Formula, Space group, System, Theory, Remark, Phonon thermal conductivity at 200 K [W/mK], Phonon thermal conductivity at 400 K [W/mK], Phonon thermal conductivity at 600 K [W/mK]
BN, "F-43m, cubic", "As atom occupying a N lattice site, q = +2, n_def = 1 × 10²⁰ cm⁻³, no scattering by free carriers", HSE06 (partly with r2SCAN force constants) + T-matrix and Boltzmann transport, "the same calculation in r2SCAN missed its lab check on dopants that give free carriers; the defect's scattering is probably a little low; rough, as its electronic state depends on the k-points; the force constants are rough", 427, 236, 208